Computed values

CuFrS₃Th [#63] was studied in r2SCAN+rVV10, where its nearest neighbours (Cu–S) equals 2.32 Å, its nearest neighbours (Th–S) equals 2.76 Å and its nearest neighbours (Fr–S) equals 3.57 Å.
Within r²SCAN, BaSr₅Zn₆ [#65] is found to have a nearest neighbours (Sr–Zn) of 3.34 Å and a nearest neighbours (Ba–Zn) of 3.43 Å.
Within r²SCAN, B₂Mn₅Mo₂W [#127] is found to have a nearest neighbours (Mn–B) of 2.12 Å, a nearest neighbours (W–Mn) of 2.51 Å and a nearest neighbours (Mo–B) of 2.53 Å.
Within r²SCAN, Co₃CuPt₄ [#123] is found to have a nearest neighbours (Co–Pt) of 2.62 Å and a nearest neighbours (Pt–Cu) of 2.66 Å.